Computed values

Compound & Theory & Difference between the highest and lowest linear thermal expansion coefficients along the crystallographic axes over 300–1200 K, from molecular dynamics with a DFT-corrected machine-learning potential [ppm/°C] & Magnitude of the mean CLTE, 300 K to 1200 K [ppm/°C] \\
\hline
6H-BaTcO$_{3}$ & PET-OMat corrected by r²SCAN & 1.5 & 10.6 \\
calcite-type vanadium(III) borate & PET-OMat corrected by r²SCAN & 9.1 & 9.0 \\